Computed values

Rb3NaSn [R-3m]
functional: DFT-r2SCAN
density: 2.22 g/cm³
cohesive energy: 1.38 eV/atom
states at Fermi level: 0.255 per eV per atom

LiScS₂ [No. 59]
functional: r2SCANh
theoretical least direct gap: 2.54 eV
density: 2.67 g/cm³
energy above competing phases: 29 meV/atom

CrWF₆ [No. 225]
functional: r2SCAN+U
largest atomic moment: 2.36 μB
magnetisation: 0.00 T
lead of parallel spins over the best other order: -102.2 meV per magnetic atom

Na₄SI₂ [No. 139]
functional: HSEsol
theoretical least direct gap: 3.75 eV
density: 2.83 g/cm³

Os₆Be₄Si₅ [No. 69]
functional: DFT-r2SCAN
density: 12.41 g/cm³
cohesive energy: 6.22 eV/atom
states at Fermi level: 0.237 per eV per atom

Rb₂K₂V₄O₁₁ [No. 5]
functional: r2SCAN+U
formation energy: -2.4 eV/atom

MnFeF₆ [No. 14]
functional: r2SCAN+U
formation energy: -2.7 eV/atom

Cs₂TlBiBr₆ [No. 12]
functional: r2SCAN+rVV10
theoretical least direct gap: 3.44 eV

RbCrCl3 [Pm-3m]
functional: DFT-r2SCAN
magnetic moment: 0.8 μB/atom

Fe₃Si [No. 221]
functional: DFT-r2SCAN
magnetic moment: 1.9 μB/atom
measured: Fe3Si (D0_3, Fm-3m): saturation moment per atom 1.27 μB (6.5 K, bulk, prepared at 800 C)

Ca₅La₄C [No. 160]
functional: DFT-PBE
density: 3.50 g/cm³
energy above competing phases: 21 meV/atom
cohesive energy: 3.45 eV/atom
states at Fermi level: 1.19 per eV per atom

Na₃LuSb₂ [No. 164]
functional: DFT-r2SCAN
magnetic moment: 0.0 μB/atom